Calculated properties

Ru2Al3, (001) film, about 14 Å thick, with Ti for the outermost Al by PBE => density of states within about 0.2 eV of the Fermi energy 0.608 states/eV per atom, degree of spin polarisation around EF 4.06 %, maximum spin magnetic moment on a single atom 0.190 Bohr magnetons
MnGaGe [P4/nmm] by LDA => density of states within about 0.2 eV of the Fermi energy 0.718 states/eV per atom, degree of spin polarisation around EF -53.09 %, maximum spin magnetic moment on a single atom 1.754 Bohr magnetons; vs experimental value: ordered moment 1.66 μB (Cu2Sb type, for Mn, M(I) site)
MnPSe₃ (manganese phosphorus triselenide) [C2/m], two-dimensional (2D) nanosheet, 2-layer-thick film by LDA (remark: not the ground state) => density of states within about 0.2 eV of the Fermi energy 0.257 states/eV per atom, degree of spin polarisation around EF 24.46 %, maximum spin magnetic moment on a single atom 4.451 Bohr magnetons
PdAuSn₂ (112̄0) surface [P3̄m1], 6.2-Å-thick slab by LDA (remark: doubtful) => density of states within about 0.2 eV of the Fermi energy 0.431 states/eV per atom